Computed values

According to HSE06-D3//r²SCAN+rVV10, SiH3(NiPr2) on a-HfO2 with 6.7 F per nm² (not dissociated, surface concentration 0.84E14 cm-2) (remark: not checked against measurements; one small patch, and a learned potential made the glass; the surface is metastable, as it has a lower form) has a binding energy to the surface (negative if bound) of -1.30 eV. At the HSE06-D3//r²SCAN+rVV10 level, SiH(NMe2)3 adsorbed on fluorinated rutile TiO2(110), with 5.2 terminal F and 5.2 bridging F per nm² (not dissociated, surface concentration 0.87E14 cm-2) (remark: not checked against measurements; the program warned about an electronic state; the gap nearly closes, so it's sensitive to the cell and method; depends on the slab's thickness; the surface is metastable, as it has a lower form; at best metastable, as a reacted form is lower in r2SCAN+rVV10) shows a binding energy to the surface (negative if bound) of -0.84 eV. According to rev-vdW-DF2//r²SCAN+rVV10, Mo(CO)6 adsorbed on a free monolayer of MoS2, with one top S in 16 missing (coverage 0.72 per nm², intact) (remark: not checked against measurements; at best metastable, as a reacted form is lower in r2SCAN+rVV10) has a binding energy to the surface (negative if bound) of -0.40 eV. According to r²SCAN+rVV10, octafluorocyclobutane adsorbed on bare hexagonal La2O3(0001) (not dissociated, surface concentration 0.83E14 cm-2) (remark: not checked against measurements) has a binding energy to the surface (negative if bound) of -0.59 eV. According to r²SCAN+rVV10, adsorbed SF6 on bare Pd(111) (not dissociated, surface concentration 0.95E14 cm-2) (remark: this method missed its lab check) has a binding energy to the surface (negative if bound) of -0.33 eV. At the optB88-vdW//rev-vdW-DF2 level, Cl-precovered (8.8 atoms/nm²), Si-terminated C54-TiSi2(111) with adsorbed Ti(C6H6)2 (lateral cell area: 1.82 nm²) (remark: the same calculation in rev-vdW-DF2 missed its lab check on clean surfaces; the surface itself rearranges; an adsorbed state may be short-lived; the layer has a lower arrangement that the search missed; may include a further rebuilding of the surface) shows a ΔE_ads (negative for stable adsorption) of -1.69 eV. According to rev-vdW-DF2, O3(ads) on Ru(0001) at a preadsorbed hfac coverage of 1.3 nm⁻² (1.59 nm² cell, hfac: hexafluoroacetylacetonate) (remark: this method missed its lab check on clean surfaces; an adsorbed state may be short-lived; only a state on top of the layer, and a chemisorbed one may have been missed; it may split as it lands) has a ΔE_ads (negative for stable adsorption) of -0.22 eV. According to rev-vdW-DF2, SiH2Cl2* on Ni/Si-terminated NiSi(111) precovered with 7.8 Ni*/nm² (lateral cell area: 1.16 nm²) (remark: this method missed its lab check on clean surfaces; a pose with a barely broken bond is lower; an adsorbed state may be short-lived; it may split as it lands) has a ΔE_ads (negative for stable adsorption) of -1.81 eV.